First-principles data

DFT-LDA predicts that In3GaTeSe3 [Pm] (Pm order with 28% unlike pairs) (remark: doubtful: it includes the strain energy of another functional's geometry) has an energy difference ΔE with respect to the Pm arrangement having 39% dissimilar-atom pairs of -0.693 meV/atom.
DFT (PBEsol) predicts that fergusonite lutetium niobate [C2/c, monoclinic] (on the lattice of DyNbO4) has a shear sound speed (polycrystalline) of 2.868 km/s and an elastic Debye temperature θD of 415.1 K.